[r2SCAN] Ca2IrInN (space group P4/mmm): mean Bader charge (Ca) = 1.36 e, mean Bader charge (Ir) = -0.48 e, mean Bader charge (In) = -0.89 e, mean Bader charge (N) = -1.36 e
[r2SCAN] monoclinic Sr₅Ag₅Zn₂ (space group #12): elastic constant (C46) = -2.9 GPa